Computed values

AlPt (space group P2₁3), substrate-free layer, 0.73 nm thick, parallel to the (100) plane, 6-atomic-layer slab, both surfaces Al/Pt-terminated and cut 0.92 Å above the next Al/Pt layer, ordered H adlayer on the top surface at 4.2 atoms/nm² / DFT-r2SCAN (remark: this method missed its lab check on elements' work functions) / work function (mean of the top and bottom faces) 4.79 eV
ZrSi₂ (space group Cmcm), substrate-free layer, 0.84 nm thick, parallel to the (110) plane, 14 atomic planes thick, silicon outermost on each side, initially 0.37 Å from the silicon plane beneath / PBEsol on rescaled r²SCAN geometries (remark: this method missed its lab check on elements' work functions) / work function 5.02 eV
an adlayer of CuCp on Al/Cu-terminated η2-CuAl(001) (axes b < c < a), 1.48 nm² cell / rev-vdW-DF2 / work function (0.7 per nm²) 3.88 eV / mean Bader charge per adsorbate (0.7 per nm²) -0.55 e / work function (1.4 per nm²) 4.00 eV / mean Bader charge per adsorbate (1.4 per nm²) -0.99 e / work function (2.0 per nm²) 3.84 eV / mean Bader charge per adsorbate (2.0 per nm²) -0.56 e
otherwise bare NiSi(010) slab (Pnma, with b the smallest lattice parameter) carrying 14.2 Br adatoms per nm², lateral cell area of 1.13 nm² / rev-vdW-DF2//r²SCAN+rVV10 (remark: a rebuilt layer, which a real surface needn't reach; the starting surface has a lower form) / work function 4.76 eV / change in work function from the unmodified surface -0.11 eV